Simulation summary

## InGaZnO4 in a low-density amorphous state at 5.53 g/cm³, O atom (bonded to 1 In and 2 Zn at 1.84 to 2.11 Å), melt-quench model no. 3, without defects
LAK on r2SCAN geometries results
remark: such values missed their lab check; a learned potential made the glass
¹⁷O C_Q: 3.97 MHz

## amorphous phase of In-Ga-Zn-O with 2:1:2 cation stoichiometry, O atom (bonded to 1 In, 1 Ga and 2 Zn; 2.52 Å from the defect) at an O vacancy holding one H (charge -1; as H on metal; the missing O was bonded to 2 In and 2 Zn; nearest metals Zn at 2.0 Å, In at 2.1 Å, In at 2.3 Å, Zn at 2.4 Å and Ga at 2.7 Å)
LAK on r2SCAN geometries results
remark: such values missed their lab check; a learned potential made the glass; it may ionize in a larger cell; metals trap two of the electrons, and in HSE06 such forms are almost never as stable as charge +1
¹⁷O C_Q: 2.59 MHz

## amorphous In-Ga-Zn oxide (In:Ga:Zn = 3:1:1), O atom (bonded to 3 In and 1 Ga; 3.03 Å from the defect) at an O vacancy (charge 0; the missing O was bonded to 3 In; nearest metals In at 1.9 Å, In at 1.9 Å, In at 2.0 Å, Ga at 3.5 Å and In at 3.8 Å)
r2SCAN results
remark: such values missed their lab check; a learned potential made the glass
¹⁷O C_Q: -2.69 MHz
electric field gradient asymmetry parameter: 0.55

## amorphous In-Ga-Zn oxide (In:Ga:Zn = 1:4:1), O atom (bonded to 2 In and 1 Ga at 1.89 to 2.20 Å), defect-free, quenched sample 2
r2SCAN results
remark: such values missed their lab check; a learned potential made the glass
¹⁷O C_Q: 5.20 MHz
electric field gradient asymmetry parameter: 0.65